Crystal & Case & Theory & Remark & Adsorption energy (negative if bound) [eV] \\
\hline
Si(100)-(2×1) with one NH$_{2}$ and one H on each dimer (NH$_{2}$ all on the same side of the row) and adsorbed HF & molecular adsorption, coverage 0.85 nm⁻² & RPA@PBEsol//r2SCAN+rVV10 & not checked against measurements & -0.60 \\
MoOCl$_{4}$(ads) on Si$_{0.5}$Ge$_{0.5}$(100)-(2×1)-H, with two H per dimer, one on each atom & molecular adsorption, coverage 0.82 nm⁻² & r2SCAN+rVV10 & not checked against measurements; the gap nearly closes, so it's sensitive to the cell and method; one random arrangement of the alloy & -0.88 \\